First-principles data

According to r²SCAN+rVV10, KN$_3$ (100)/t-ZrO$_2$ (101) has a work of interfacial separation of 0.756 J m-2, a shortest interfacial contact distance of 2.32 angstrom and an interface dipole of -1.33 eV.

At the r²SCAN+rVV10 level, XeF$_4$ (10-2)/hexagonal MoS$_2$ (0001) shows a work of interfacial separation of 0.162 J m-2, a shortest interfacial contact distance of 2.98 angstrom and an interface dipole of 0.141 eV.

At the r²SCAN+rVV10 level, P63/mmc TaS2(0001) on Pmmn Cu3Sn(021) shows a work of interfacial separation of 1.01 J m-2, a shortest interfacial contact distance of 2.27 angstrom and an interfacial contact potential of 1.55 eV.

According to r²SCAN+rVV10, NiGe (101)/HfTe$_5$ (010) has a work of interfacial separation of 0.851 J m-2, a shortest interfacial contact distance of 2.42 angstrom and an interfacial contact potential of 0.235 eV.